Calculated properties

| compound | symmetry | case | method | remark | result |
|---|---|---|---|---|---|
| amorphous ternary oxide containing gallium and zinc in a mole ratio of 1 to 2 | - | O atom (neighbours Zn at 1.93 Å (which has 4 O), Zn at 1.97 Å (4 O), Zn at 2.14 Å (5 O), Zn at 2.24 Å (4 O); 2.74 Å from the defect) at interstitial H (charge -1; as H on metal; nearest metals Zn at 1.6 Å, Zn at 1.7 Å, Zn at 2.3 Å, Zn at 2.5 Å and Ga at 2.9 Å) | LAK on r2SCAN geometries | such values missed their lab check; a learned potential made the glass; usually not the lowest form at this charge; the sign means little, as η is near 1 | ¹⁷O NMR quadrupolar coupling parameter C_Q 2.22 MHz; η_Q 0.97 |
| bare Al(111) | - | B atom (in B2H5; bonded to 4 H and B) of the adsorbed product of the step B2H6 → H* + B2H5* (B2H6 dissociates at its B-H bond), coverage 0.91 per nm² | RPBE ΔSCF on r2SCAN+rVV10 geometries | its lab check passed, but had no case like this; the product may have lower forms | B 1s BE (vs. E_F, one-point calibration to experiment) 189.78 eV |
| zinc-blende gallium monophosphide | F4̄3m, #216 | molybdenum incorporated on the gallium sublattice, net spin 1 μB at charge 0 and 0 μB at charge -1 | DD-r2SCAN | - | (0/−) thermodynamic transition level above the valence band edge 1.48 eV; (0/−) thermodynamic transition level below the conduction band edge 0.87 eV |
| otherwise clean InP(110) | - | reaction C2H5* + H* → C2H6(g) (recombinative desorption) at two bonded surface atoms (In-C2H5 and P-H), 1.47 nm² cell | transition-state theory on HSE06-D3(BJ)//r2SCAN+rVV10 | r2SCAN+rVV10 missed its lab check on barriers; a higher saddle may lie on the way | lg(k/s⁻¹) at 400 °C 0.2; lg(k/s⁻¹) at 550 °C 2.5; lg(k/s⁻¹) at 700 °C 4.2 |
| Ru(0001), with a full layer of H in fcc hollows | - | N atom (in C12H31MoN4, which has no bond to the surface; bonded to C and Mo; one of 2 alike) of reacted Mo(NtBu)2(NMe2)2 (turned into C12H31MoN4 (with H from the slab, with no bond to the surface)), coverage 0.63 per nm² | r2SCAN ΔSCF on r2SCAN+rVV10 geometries | not checked against measurements; other products may be lower | initial-state part of the N 1s shift (relative to N bonded to C and Mo in gaseous Mo(NtBu)2(NMe2)2, after adding the adsorbate-free surface's work function) 2.40 eV |
| tantalum heminitride (Ta₂N) | P3̄m1, #164 | unsupported Ø 0.44 nm nanowire with [101̄0] axial orientation, made, 6 atoms per repeat, as Ta4N2, 300 K, current along the wire | RPBE on rescaled r2SCAN geometries | not checked against measurements; functionals differ widely on its moments; very sensitive to the Fermi level; another spin state competes | ballistic Landauer conductance 1.04 G₀; ballistic electrical conductance divided by cross-section area 0.525 ×10¹⁵ S/m²; ballistic conductance per unit area relative to bulk 0.769; conductivity normalised by its bulk value at the same constant τ 0.444; percentage of ballistic conductance carried by majority-spin electrons 8 % |
| Ho-doped polar orthorhombic Hf₀.₅Zr₀.₅O₂ (Pca2₁) with Ho on 18.8% of cation sites and charge-compensating vacancies on 4.69% of O sites | - | stress-free, one quasi-random Hf13Zr13Ho6O61 cell, single domain, axis 1 the long one and 3 along the polarization as counted from fluorite | DFT (LDA) | not checked against measurements; the polar phase is strongly distorted; a more distorted form of the stress-free polar phase is lower; functionals disagree widely | piezoelectric tensor component e33 0.57 C/m2 |
| a shorted capacitor of tetragonal (P42/nmc) Hf0.5Zr0.5O2 (100) between Ta-ended TaN(111) electrodes | - | 8 cation planes thick, ordered alloy, clamped to the polar phase's lattice, pseudocubic indices, fourfold axis in the plane along the polar phase's long axis, rock-salt TaN strained to fit the film, abrupt single-domain model | RPBE on r2SCAN+rVV10 geometries | not checked against measurements; some inner layers became distorted; an electrode reconstructed; an electrode reconstructed in the reference capacitor | ΔE vs. the same capacitor with a polar film 23 meV per formula unit |